First-principles data

Within hybrid DFT (HSE06), the (V_Ga–H_i) defect complex in cubic GaP (charge 0, spin 1, about C3v symmetry, nucleus: P with 1 H at 1.41 Å and 3 Ga at 2.36 Å, 3.94 Å from the atom with the most spin) (remark: the isotropic part lacks core polarization) is found to have an isotropic component of the phosphorus-31 hyperfine tensor of -12.5 MHz and an anisotropic part of the ³¹P hyperfine tensor, (A∥ − a_iso)/2 of -1.01 MHz.